DFT results

crystal  space group  method  clamped-ion dielectric permittivity ε(∞)  n  birefringence Δn  sub-gap reflectivity R  optical polarizability [Å³ per formula unit]
ZnNiPt2O6  #65  DFT-HSE06  6.63  2.57  0.177  0.194  16.5
FeSc(AsO4)2  I-4m2  DFT-HSE06  4.14  2.03  0.166  0.116  16.4